First-principles data

1. Mg2TlAlI8 in Cmmm, No. 65: DFT (PBEsol) me* 0.45 m₀
2. Mg3GaAlO6 in R3m, +1.5% uniaxial strain along [0001]: r2SCAN meta-GGA me* 0.36 m₀